Computed values

We ran DFT (PBEsol) on a neutral Zn monovacancy in B3 ZnO (simulation box of 32 atoms) (remark: doubtful: the moment doesn't fit the electron count, so bands are partly filled on this k-mesh) and found that its total spin moment per cell is 0.887 μB and its largest local spin magnetic moment μ<sub>spin</sub> is 0.105 μB. We ran optB88-vdW on a neutral S monovacancy (site 2 of 5) in Hf<sub>4</sub>TiS<sub>10</sub> (P-1, #2) (simulation box of 30 atoms) (remark: doubtful) and found that its total spin moment per cell is 0.463 μB and its largest local spin magnetic moment μ<sub>spin</sub> is 0.201 μB. We ran DFT (r2SCAN) on a substitutional Si impurity at the N site (site 2 of 6) in In<sub>2</sub>AlN<sub>3</sub> (Cm, #8) (dopant: Si, 8.33%) (remark: doubtful) and found that its total spin moment per cell is 0.500 μB and its largest local spin magnetic moment μ<sub>spin</sub> is 0.089 μB. We ran DFT (LDA) on a substitutional Bi impurity at the Te site in a sheet of MoSTe (1 of 12 replaced) (remark: doubtful) and found that its total spin moment per cell is 0.000 μB and its largest local spin magnetic moment μ<sub>spin</sub> is 0.000 μB. We ran SCAN on a substitutional vanadium impurity at the Mo site in a sheet of MoSe<sub>2</sub> (dopant: V, 14.3%) and found that its total spin moment per cell is 1 μB and its largest local spin magnetic moment μ<sub>spin</sub> is 0.637 μB. When a neutral Ga monovacancy in InGaMgO<sub>4</sub> (R3m, #160) (simulation box of 28 atoms) is calculated with DFT (LDA), the total spin moment per cell is 3 μB and the largest local spin magnetic moment μ<sub>spin</sub> is 0.494 μB. We ran r²SCAN+D3(BJ)-ATM on V substituting for Se in glaserite-type K3NaSe2O8 (P-3m1) (1 in 6) and found that its total spin moment per cell is 1 μB and its largest local spin magnetic moment μ<sub>spin</sub> is 0.389 μB. We ran DFT (PBEsol) on a substitutional Bi impurity at the Te site in zinc-blende MgTe (1 of 16 replaced) and found that its total spin moment per cell is 0.997 μB and its largest local spin magnetic moment μ<sub>spin</sub> is 0.195 μB. When a substitutional In impurity at the Zn site in MgZnSe<sub>2</sub> (P3m1, #156) (1 of 9 replaced) is calculated with r²SCAN+D3(BJ)-ATM (remark: doubtful: the moment doesn't fit the electron count, so bands are partly filled on this k-mesh), the total spin moment per cell is 0.500 μB and the largest local spin magnetic moment μ<sub>spin</sub> is 0.107 μB. We ran PBE+D3(BJ) on a neutral F monovacancy (site 4 of 4) in beta-AlF<sub>3</sub> (simulation box of 24 atoms) and found that its total spin moment per cell is 1 μB and its largest local spin magnetic moment μ<sub>spin</sub> is 0.313 μB. We ran DFT (LDA) on a neutral N monovacancy in α-GaN (simulation box of 36 atoms) (remark: doubtful) and found that its total spin moment per cell is 0.334 μB and its largest local spin magnetic moment μ<sub>spin</sub> is 0.022 μB. We ran MS2 on a neutral P monovacancy in Al<sub>3</sub>PAs<sub>2</sub> (I-4m2, #119) (simulation box of 30 atoms) and found that its total spin moment per cell is 1 μB and its largest local spin magnetic moment μ<sub>spin</sub> is 0.046 μB. We ran DFT (LDA) on a neutral N monovacancy (next to 3 Ge) in Ge<sub>5</sub>SiN<sub>8</sub> (I-4, #82) (simulation box of 28 atoms) and found that its total spin moment per cell is 0.999 μB and its largest local spin magnetic moment μ<sub>spin</sub> is 0.400 μB. We ran DFT (PBE) on a substitutional Mg impurity at the In site in YInAlGaO<sub>6</sub> (R3, #146) (1 of 4 replaced) and found that its total spin moment per cell is 0.960 μB and its largest local spin magnetic moment μ<sub>spin</sub> is 0.071 μB. When a substitutional Ga impurity at the Si site in ZnSiO<sub>3</sub> (R32, #155) (1 of 8 replaced) is calculated with DFT (PBEsol) (remark: doubtful), the total spin moment per cell is 0.226 μB and the largest local spin magnetic moment μ<sub>spin</sub> is 0.019 μB. When a neutral K monovacancy (4-fold site) in K<sub>3</sub>TaO<sub>8</sub> (I-42m, #121) (simulation box of 24 atoms) is calculated with DFT (PBEsol), the total spin moment per cell is 0.999 μB and the largest local spin magnetic moment μ<sub>spin</sub> is 0.093 μB. When a neutral Li monovacancy in Li<sub>2</sub>O (Fm-3m, #225) (simulation box of 48 atoms) is calculated with DFT (PBEsol) (remark: doubtful), the total spin moment per cell is 0.382 μB and the largest local spin magnetic moment μ<sub>spin</sub> is 0.034 μB. We ran DFT (PBE) on a neutral Ag vacancy in Na2AgCuO4 (Pm) (under +0.5% of biaxial strain in the (100) plane (on the ordered crystal's own axes), 32-atom cell) and found that its total spin moment per cell is 2.931 μB and its largest local spin magnetic moment μ<sub>spin</sub> is 0.484 μB. When a neutral O monovacancy (next to 1 Hf and 2 Ti) in HfTiO<sub>4</sub> (I-4m2, #119) (simulation box of 30 atoms) is calculated with DFT (PBEsol) (remark: doubtful: the moment doesn't fit the electron count, so bands are partly filled on this k-mesh), the total spin moment per cell is 1.335 μB and the largest local spin magnetic moment μ<sub>spin</sub> is 0.254 μB. When a neutral N monovacancy (site 1 of 4) in SiGe<sub>3</sub>N<sub>4</sub>O<sub>2</sub> (P1, #1) (simulation box of 30 atoms) is calculated with PW91 (remark: doubtful), the total spin moment per cell is 1 μB. We ran PBE+D3(BJ) on a substitutional Zn impurity at the Ga site (site 4 of 4) in δ-GaSe (P6<sub>3</sub>mc, #186) (1 of 24 replaced) (remark: doubtful) and found that its total spin moment per cell is 0.122 μB and its largest local spin magnetic moment μ<sub>spin</sub> is 0.013 μB. When a substitutional Nb impurity at the Hf site in t-HfO<sub>2</sub> ((001)-oriented, in-plane biaxial strain of -2%, 1 of 8 sites doped) is calculated with AM05, the total spin moment per cell is 1 μB and the largest local spin magnetic moment μ<sub>spin</sub> is 0.748 μB. We ran DFT (PBE) on a substitutional vanadium impurity at the Ti site in cubic perovskite SrTiO<sub>3</sub> (dopant: V, 25%) and found that its total spin moment per cell is 1 μB and its largest local spin magnetic moment μ<sub>spin</sub> is 0.720 μB. We ran PBE+D3 on a substitutional Hg impurity at the Al site in Al<sub>2</sub>AsPO<sub>8</sub> (I-4, #82) (1 of 4 replaced) (remark: doubtful) and found that its total spin moment per cell is 0.000 μB and its largest local spin magnetic moment μ<sub>spin</sub> is 0.000 μB.